compound  case  theory  remark  ¹⁷O quadrupole coupling constant (C_Q) [MHz]
amorphous InGaZnO4 quenched at 270 K/ps  O atom (bonded to 2 In, 1 Ga and 1 Zn; 3.52 Å from the defect) at an O vacancy (charge 0; the missing O was bonded to 2 In, 1 Ga and 1 Zn; nearest metals Zn at 1.8 Å, In at 1.9 Å, In at 2.7 Å, Ga at 3.3 Å and Ga at 3.5 Å)  HSE06 on r2SCAN geometries  such values missed their lab check; a learned potential made the glass; includes a lasting rearrangement of the glass  -3.56